First-principles data

HSE06 on r2SCAN geometries gives an O atom (bonded to 1 In, 1 Ga and 1 Zn; 2.38 Å from the defect) at an O vacancy (charge 0; the missing O was bonded to 2 In and 2 Ga; nearest metals Ga at 1.7 Å, In at 1.8 Å, In at 2.4 Å, Ga at 2.5 Å and In at 3.3 Å) in amorphous InGaZnO4 of low density (5.53 g/cm³) (remark: such values missed their lab check; a learned potential made the glass) a ¹⁷O quadrupolar coupling constant C_Q of 5.90 MHz.